compound, space group, system, functional, computed band gap [eV]
SnSi9, #160, using the GeSi9 cell parameters, PBEsol, 0.00